compound; space group; case; theory; remark; result
hexagonal lutetium platinum phosphide (LuPtP); P-6m2; after r2SCAN structural relaxation; HSE06; the lattice has imaginary phonons at 295 K in one or more functionals; "product ρλ of resistivity and mean free path (constant mean free path, along a) 18.4 ×10⁻¹⁶ Ω m²; product ρλ of resistivity and mean free path (constant mean free path, along c) 14.6 ×10⁻¹⁶ Ω m²; product ρλ of resistivity and mean free path (constant mean free path, from the conductivity's mean over directions) 16.9 ×10⁻¹⁶ Ω m²"
the gas-phase dissociation Ge(OH)(Me-amd)⁻ (rearranged) → Ge(OH)⁻ + Me-amd; -; Me-amd: N,N'-dimethylacetamidinato; ωB97M-V//ωB97X-D3(BJ); not checked against measurements; dissociation energy at 0 K 3.12 eV
SiH2Cl2 on the 2×1 Ge(100) surface, each dimer half OH- and half H-terminated, with the OH ends all on one side of the row; -; undissociated, 0.78 molecules/nm²; r2SCAN+rVV10; "not checked against measurements; at best metastable, as a reacted form is lower in r2SCAN+rVV10"; adsorption energy (negative if bound) -0.57 eV
gaseous Si(OH)3; -; name: trihydroxosilicon; ωB97M-V//ωB97X-D3(BJ); -; "Si 3s share of the orbital emptied by vertical ionization 31 %; O 2p share of the orbital emptied by vertical ionization 30 %; Si 3p share of the orbital emptied by vertical ionization 29 %; share of the orbital emptied by vertical ionization that lies outside the free atoms' occupied shells 7 %; root-mean-square radius of the orbital emptied by vertical ionization 1.6 Å"